amorphous In-Zn oxide (In:Zn = 1:1), In atom (with a share of the trapped electrons; neighbours O at 2.13, 2.20, 2.25 and 2.26 Å; nearest metal In at 2.97 Å; 1.69 Å from the defect) at an O vacancy (charge 0; the missing O was bonded to 2 In and 1 Zn; nearest metals In at 1.7 Å, Zn at 1.7 Å, In at 1.8 Å, Zn at 3.4 Å and Zn at 3.5 Å)
functional: HSE06 ΔSCF on r²SCAN geometries
remark: not checked against measurements; a learned potential made the glass
In 3d BE shift vs. mean In BE of the defect-free film: -0.29 eV

beta-silicon nitride, Ti(Si)–P(Si), charge +1, C1 symmetry, atom: the defect's P, with 4 N as neighbours
functional: r2SCAN
Einstein frequency along the stiffest axis (all other atoms fixed): 671 cm⁻¹
second-highest vibrational wavenumber from the single-atom partial Hessian (all other atoms frozen): 638 cm⁻¹
lowest principal Einstein frequency of the atom with the rest of the lattice held fixed: 593 cm⁻¹

H-covered 4H-SiC(0001), reaction CH4(g) + H* → CH3* + H2(g) (exchange with a surface group; the two bonds swap partners) at a surface Si atom, 0.98 nm² cell
functional: transition-state theory on r²SCAN+rVV10
remark: not checked against measurements
log10(rate/s⁻¹) per free site from the gas at 1 Torr, 1100 °C: -8.5
log10(rate/s⁻¹) per free site from the gas at 1 Torr, 1350 °C: -6.6
log10(rate/s⁻¹) per free site from the gas at 1 Torr, 1600 °C: -5.1

a-SiCN:H with 21 at.% H (modeled as Si₄₆N₃₂C₂₆H₂₈), one Kr atom, at the diffusion bottleneck of one supercell, ring containing 6 Si, 3 C and 3 N, centred 0.7 Å from the nearest atom of the undistorted network, closest approach Kr···H 2.34 Å
functional: r²SCAN on r²SCAN+rVV10 geometries
remark: not checked against measurements; the glass is a bond-switching model; bonds of the glass change; counted from a lower form of the glass
E_TS − E_min for diffusion (TS: highest point of the easiest path through the glass, min: lowest-energy site): 5.46 eV

quartz (silicon dioxide) (P3₂21, #154), S(O)–S(O), charge 0, atom: Si with 3 O at 1.61 to 1.62 Å and 1 S at 2.09 Å, 2.1 Å from the defect
functional: HSE06 ΔSCF on r²SCAN geometries
remark: such values missed their lab check; the frozen core may make Si's shifts 10 to 20% too large
ΔE_B(Si 2p) relative to the perfect crystal: -0.33 eV

gallium–technetium neutral-atom pair in isolation, lowest unrestricted SCF solution located
functional: scalar-relativistic r²SCAN
S² expectation value at an internuclear distance of 0.3 Å: 2.01
S² expectation value at an internuclear distance of 0.35 Å: 0.00
S² expectation value at an internuclear distance of 0.4 Å: 2.01
S² expectation value at an internuclear distance of 0.45 Å: 2.01
S² expectation value at an internuclear distance of 0.5 Å: 0.00
S² expectation value at an internuclear distance of 0.6 Å: 0.00

initially bare Si0.5Ge0.5(100), with buckled dimers (p(2×2)), after adsorbing 8.2 Br per nm², reaction HBr(g) → Br(surface) + 1/2 H2(g), cell area 1.23 nm²
functional: RPBE//r²SCAN+rVV10
remark: r2SCAN+rVV10 missed its lab check on metals; a rebuilt layer, which a real surface needn't reach; one random arrangement of the alloy
mean energy of reaction for building up this coverage from zero: -0.88 eV

fluorinated wurtzite ZnO(10-10), with 11.9 F per nm², reaction Zn* + F* + Hdmae(g) → Zn(dmae)* + HF(g) (dmae = 2-dimethylaminoethoxide) at a top Zn atom (originally bonded to 4 F and 1 O), 1.34 nm² cell
functional: RPBE//r²SCAN+rVV10
remark: not checked against measurements; the surface is metastable, as it has a lower form
reaction energy of the ligand's uptake: -0.42 eV

rhombohedral yttrium oxyfluoride, C(Y), Δμ_i = 0 for all elements, relative to the elemental phases
functional: r²SCAN with HSE06 band edges
remark: not checked against measurements
energy of defect formation with the Fermi level at the gap centre: 9.22 eV
energetically most favorable charge state, Fermi level halfway between VBM and CBM: 1 e

LiIr3 (Imm2), r2SCAN structure, axes a < c < b
functional: PBEsol + Boltzmann transport with a constant mean free path
remark: the same calculation in r2SCAN missed its lab check
apparent carrier concentration from the magnitude of the mean Hall coefficient at 295 K: 4.44 ×10²² cm⁻³
295 K Hall mobility per nm of MFP: 1.83 cm²/(V s)

lone Co adatom on an Mg-doped Co(0001) surface (1/4 of top-layer sites substituted)
functional: transition-state theory on RPBE
remark: not checked against measurements; the added element's arrangement is assumed
single-path hopping rate in the most favorable direction at 25 °C: 1.2e-05 s⁻¹
single-path hopping rate in the most favorable direction at 100 °C: 0.042 s⁻¹
single-path hopping rate in the most favorable direction at 250 °C: 480 s⁻¹
single-path hopping rate in the most favorable direction at 400 °C: 85000 s⁻¹

gas-phase reaction BiH2(NiPr2) → BiH3 + iPrN=CMe2
functional: r²SCAN-D4//PBE0-D3(BJ)
remark: not checked against measurements
ΔrH(298 K): 29.1 kJ/mol

the reaction SiCl2F* → SiCl2* + F* on Si-terminated TaSi2(10-12)
functional: r²SCAN+rVV10//rev-vdW-DF2
remark: not checked against measurements
energy change of the surface reaction, each species adsorbed on its own: 0.31 eV

bulk ZrF4 (C2/c), etch reaction ZrF4(s) + HI(g) → ZrF3I(g) + HF(g)
functional: r²SCAN+rVV10
net reaction energy per atom removed: 2.89 eV

molybdenum (Im3̄m, #229), silicon on a molybdenum site at a coherent twin boundary (CTB) on (112)
functional: r2SCAN
silicon Bader net charge at the nearest site to the fault plane: -0.57 e
nearest-neighbour distance of Si at the site closest to the fault plane: 2.728 Å
Q_Bader(Si), far from the fault: -0.56 e
Si nearest-neighbour distance far from the fault plane: 2.727 Å
relaxation volume far from the fault: -3.3 Å^3

amorphous Al₂O₃ with 7.2 OH per 100 Å² of surface, Mo(C6H6)2 adsorbed on a full inhibitor layer of (dimethylamino)trimethylsilane (bound by SiMe3(NMe2) + H* → SiC3H9* + C2H7N; 2.7 per nm²), 1.11 nm² slab cell, gas phase at 10 Pa
functional: transition-state theory on optB88-vdW//r²SCAN+rVV10
remark: not checked against measurements; a structure isn't fully relaxed; one patch of a glass that a learned potential made; the slab has a lower form; with estimated vibrations
log10 of the equilibrium fractional coverage by the intact molecule at 250 °C, ignoring reactions: -5.4

amorphous HfO₂ with 6.7 OH per 100 Å² of surface, reaction Ru(tmm)(CO)3 → Ru(tmm)(CO)2* + CO (Ru(tmm)(CO)3 = tricarbonyl(trimethylenemethane)ruthenium) at a full inhibitor layer of acetylacetone (enol) (bound by Hacac + OH* → C5H7O2* + H2O; 3.3 per nm²), less one molecule per cell,, supercell area of 1.19 nm²
functional: rev-vdW-DF2//r²SCAN+rVV10
remark: not checked against measurements; from a constrained structure, not a true saddle; one patch of a glass that a learned potential made
TS energy relative to separated reactants: 2.04 eV
E_TS − E_IS, with the adsorbed state as initial state (IS): 2.46 eV
change in transition-state energy on inhibition, inhibited minus uninhibited, most favourable site on each surface: 1.15 eV

initially clean Al(111) after adsorption of 3.6 Cl atoms per nm², reaction Cl(g) → Cl(surface), cell area 0.83 nm²
functional: r²SCAN+rVV10
remark: this method missed its lab check; a rebuilt layer, which a real surface needn't reach
mean energy of reaction for building up this coverage from zero: -3.50 eV

LiCaGe₂ (lithium calcium germanide) (Pnma, #62), at the r2SCAN equilibrium geometry, lattice constants ordered b < a < c
functional: LAK + Boltzmann transport with a constant mean free path
remark: the same calculation in r2SCAN missed its lab check; so anisotropic that a polycrystal's value can lie far from the mean
ordinary R_H at 295 K (H ∥ a, low-field limit, negative if electron-like): 4.52 ×10⁻¹⁰ m³/C
ordinary low-field Hall coefficient R_H for B ∥ b at 295 K (negative for electrons): 11.3 ×10⁻¹⁰ m³/C
ordinary Hall coefficient R_0 in the low-field limit (T = 295 K, H ∥ c, negative for electrons): 6.96 ×10⁻¹⁰ m³/C
orientation-averaged normal Hall coefficient at 295 K (low field, negative for n-type conduction): 7.59 ×10⁻¹⁰ m³/C

Nb₃B₃C (Cmcm, #63), r2SCAN-optimized geometry with lattice parameters c < a < b
functional: HSE06 + Boltzmann transport with a constant mean free path
remark: not checked against measurements
transverse orbital magnetoresistance ratio averaged over three axes for field times mean free path of 100 T nm: 4.1 %
transverse orbital magnetoresistance ratio averaged over three axes for field times mean free path of 1000 T nm: 94 %
longitudinal orbital MR ratio [ρ(B) − ρ(0)]/ρ(0) at Bℓ = 100 T nm, three-axis mean: 2.0 %
longitudinal orbital MR ratio [ρ(B) − ρ(0)]/ρ(0) at Bℓ = 1000 T nm, three-axis mean: 23 %

one Cr atom on free-standing monolayer GaSe with one Se vacancy in the upper face, where it lands from above
functional: r²SCAN+rVV10
electrons lost by Cr according to Bader charge analysis: 0.67 e
Hirshfeld moment on Cr: 4.03 μ_B
total magnetisation: 4 μ_B
d_min(Cr–Ga): 2.50 Å
d_min(Cr–Se): 2.69 Å

a-InGaZnO₄ functionalized with OH at 6.9 groups/nm², surface O atom (bonded to Ga and In, and to Al of the adsorbate; 0.4 Å below the adsorbate-free surface's top heavy atom) beside the adsorbed product of the step O-AlMe(OiPr)* + H2O → O-Al(OH)(OiPr)* + CH4 (earlier: AlMe2(OiPr) monomer binds at O-H and loses Me as CH4), surface coverage 0.86 nm⁻²
functional: PBEsol ΔSCF on r²SCAN+rVV10 geometries
remark: its lab check passed, but had no case like this; one small patch, and a learned potential made the glass; the surface is metastable, as it has a lower form; the product may have lower forms
O 1s binding energy (referenced to the vacuum level of the adsorbate-free surface, calibrated to one measured line): 535.19 eV
O 1s chemical shift referenced to the substrate's own O 1s line: 0.54 eV

bare copper(111), bis(diethylamino)silane adsorbed, supercell area of 1.48 nm²
functional: rev-vdW-DF2//r²SCAN+rVV10
remark: this method missed its lab check on desorption
molecular adsorption energy (negative if bound): -1.20 eV

conversion of H₂O and SiH(OH)₂(GeH₃) to SiH(OH)₃ and GeH₄ in an aqueous medium, non-ionized species at 1 mol·L⁻¹ in pure water, solvent not modeled explicitly
functional: PBE0-D3(BJ)/SMD//B3LYP-D4
remark: checked against only a few measurements
Gibbs free energy of reaction at 25 °C: -97.4 kJ/mol